monoclinic indium monoselenide [C2/m, No. 12], freestanding sheet, number of layers: 4 / MACE-MPA-0+D3(BJ) (machine-learned potential) / cleavage energy 0.51 J/m²
Y2AlSnSi2 [C2/m] / DFT (PBE) / density of states within about 0.2 eV of the Fermi level 0.381 states/eV per atom
covellite copper(II) sulfide, (0001) surface plane, slab thickness = 22.0 Å / DFT (PBEsol) / work function 3.83 eV
HfSi₂N₄ [Cc, No. 9] / PET-MAD-S 1.6 (machine-learned potential) / energy of formation -1.31 eV per atom